With HSE06, we obtain for In3NiRh2Y3 (P-62m, no. 189) (remark: doubtful: it includes the strain energy of another functional's geometry) a formation energy per atom of -0.8 eV atom⁻¹.